{"compound": "La₁₀Sn₃P₃", "space_group": "No. 189", "method": "r2SCAN meta-GGA", "states at the Fermi level per eV per atom of its element (La 5d)": 0.98, "states at the Fermi level per eV per atom of its element (La 4f)": 0.089, "states at the Fermi level per eV per atom of its element (Sn 5s)": 0.013, "states at the Fermi level per eV per atom of its element (Sn 5p)": 0.21, "states at the Fermi level per eV per atom of its element (P 3p)": 0.071}
{"compound": "V₆NiAs", "space_group": "No. 200", "method": "r2SCAN meta-GGA", "electrons per atom (filled shells, As 4p)": 3.8, "band centre from the Fermi level (filled shells, As 4p) [eV]": -5.08}